LAK ΔSCF on r²SCAN geometries run on amorphous InGaZnO4, O atom (of a hydroxyl; neighbours Zn at 2.04 Å (which has 4 O), In at 2.10 Å (4 O); H at 0.992 Å; 0.99 Å from the defect) at interstitial H (charge -1; as a hydroxyl; nearest metals Zn at 2.6 Å, Ga at 2.7 Å, In at 2.7 Å, Zn at 2.8 Å and Ga at 2.8 Å) (remark: a learned potential made the glass; metals trap two of the electrons, and in HSE06 such forms are almost never as stable as charge +1; without the cell's charged background, about 0.2 eV higher per unit of positive charge) finished: O 1s core-level binding energy shift relative to the O average in the defect-free film = 0.90 eV